We ran PET-OMAD-S+D3(BJ) (machine-learned potential) on HfO3Zn in R3c, no. 161 and found that its single-crystal elastic constant C44 is 69.88 GPa, its highest phonon frequency at q = 0 for the cell used in the calculation is 754.0 cm^-1, its polycrystalline Poisson's ratio ν (Hill average) is 0.335, its longitudinal sound velocity v_l (polycrystalline) is 5.674 km s⁻¹, its transverse elastic wave velocity in the polycrystal is 2.828 km s⁻¹ and its θ_D from the mean sound velocity is 421.8 K.
We ran DFT-LDA on PtSnZn in F-43m, no. 216 (fixed MgPtSn cell) and found that its electronic DOS in a window of about ±0.2 eV centered on the Fermi energy is 0.401 states/eV per atom and its ⟨v_F⟩ is 10.37 10⁵ m/s.
When CuV2O6 in P-1 (+0.5% uniaxial strain along [001]) is calculated with HSE, the volume per atom is 13 A^3/atom.
When MgOS5V2 in Cm, no. 8 is calculated with GGA-PBEsol, the volume per atom is 19 A^3/atom.
When AlCuW in Imma, no. 74 is calculated with LAK, the electronic DOS in a window of about ±0.2 eV centered on the Fermi energy is 0.263 states/eV per atom.
We ran GGA-PBEsol on CuAu-ordered AlGaN2 (remark: doubtful: two programs disagree under PBEsol) and found that its κ_L,c(300 K) is 110.4 W m⁻¹ K⁻¹.
We ran DFT-LDA on TaCo2In in Fm-3m and found that its magnetic moment is 0.3 Bohr magnetons per atom.
We ran r²SCAN on Mg2HfZrPt4 in P4/mmm and found that its volume per atom is 17 A^3/atom.
When zinc-blende cadmium telluride (+3% [001] uniaxial strain, lateral dimensions fixed) is calculated with r²SCAN, the energy relative to the unstrained structure is 4.435 meV/atom and the uniaxial stress (tension positive) is 1.511 GPa.
We ran r²SCAN on AuCa2Pd3 in R-3m, no. 166 and found that its electronic DOS in a window of about ±0.2 eV centered on the Fermi energy is 0.400 states/eV per atom.
When AlCV2 in R-3m, no. 166 is calculated with SevenNet-0 (machine-learned potential), the lowest Γ-point phonon frequency excluding acoustic modes (imaginary reported as negative) is 139.9 cm^-1.
When ZrSi5C6 in R3 is calculated with MS1, the harmonic average of the effective mass of holes over crystal directions is 1.068 m_0.
When Ni2AuCu in P4/mmm is calculated with DFT-LDA (remark: doubtful: it includes the strain energy of another functional's geometry), the enthalpy of formation is 0.1 eV/atom.
We ran LAK on R-phase BFO and found that its magnetic moment is 0.0 Bohr magnetons per atom. Experimentally, BiFeO3 (perovskite) has a saturation moment per atom of 0.01 μB (in a saturating field, 5 K, weak ferromagnetism of canted antiferromagnet, epitaxial film, SQUID magnetometry).
We ran GGA-PBEsol on CGe3Si2 in Imm2, no. 44 (shear strain of +1.5% between the [010] and [100] directions) and found that its electronic DOS in a window of about ±0.2 eV centered on the Fermi energy is 0.050 states/eV per atom, its energy relative to the unstrained structure is 0.615 meV/atom and its shear stress τ is 0.740 GPa.
When AgGeHgNaSSe3 in P1, no. 1 is calculated with PET-OMat-S (machine-learned potential), the θ_D from the mean sound velocity is 157.3 K.
We ran GGA-PBEsol on B2MgS3Se in Cm, no. 8 and found that its calculated VBM–CBM gap is 1.7 eV.
We ran vdW-DF3-opt2 on Nb3MoS8 in R3m and found that its calculated VBM–CBM gap is 0.0 eV.
We ran GGA-PBEsol on Mg2Si2Y in P4/mmm, no. 123 (-1.6% isotropic strain within the (001) plane) and found that its volume per atom is 19 A^3/atom.
When CsF4O2OsRb in Cm, no. 8 (-3% isotropic strain within the (001) plane) is calculated with SOGGA11, the volume per atom is 24 A^3/atom.
When HgMgSe3Zn in Pmm2, no. 25 is calculated with HSE (remark: doubtful: it includes the strain energy of another functional's geometry), the enthalpy of formation is -0.9 eV/atom.
We ran GGA-PBEsol on AuOSY in R-3m, no. 166 (remark: doubtful: the cell is unstable against strain in DFT) and found that its single-crystal elastic constant C11 is 140.3 GPa, its single-crystal elastic constant C12 is 122.4 GPa, its single-crystal elastic constant C13 is 101.5 GPa, its single-crystal elastic constant C33 is 139.0 GPa and its single-crystal elastic constant C44 is -28.18 GPa.
We ran r²SCAN on GeSi in Pmna, no. 53 and found that its volume per atom is 21 A^3/atom.
When PbO2 (lead(IV) oxide) in Pnma, no. 62 is calculated with HSE, the enthalpy of formation is -0.7 eV/atom. Experiment gives PbO2 (P42/mnm) a formation enthalpy of -276.65 kJ/mol (298 K).
When CaGaNi2Si in I4mm, no. 107 is calculated with rMS-RPBEl, the electronic DOS in a window of about ±0.2 eV centered on the Fermi energy is 0.611 states/eV per atom.
We ran vdW-DF2 on CsH2N in Cm, no. 8 (-1% isotropic strain within the (100) plane) and found that its energy relative to the unstrained structure is 0.436 meV/atom and its mean in-plane stress σ_∥ (positive = tensile) is -0.257 GPa.
We ran r²SCAN on CdTe2Zn in Cm, no. 8 and found that its volume per atom is 32 A^3/atom.
When Si3Sn in C2/m is calculated with MS1, the calculated VBM–CBM gap is 0.3 eV.
We ran GGA-PBEsol on HgLiRbTe in F-43m, no. 216 and found that its harmonic average of the effective mass of holes over crystal directions is 0.539 m_0.
We ran DFT-LDA on BaCu2F2S2Sr in P4mm, no. 99 and found that its CBM effective mass is 0.31 m_0.
We ran r²SCAN on SrCa2SSe2 in Immm and found that its average distance from Ca to its 6 nearest neighbors is 2.963 Å.
We ran MS2 on NbTe (niobium monotelluride) in P-6m2, no. 187 and found that its volume per atom is 21 A^3/atom.